With PBEsol, we obtain for MoRhPt (space group I4mm) a formation energy from the elements of -0.28 eV atom⁻¹.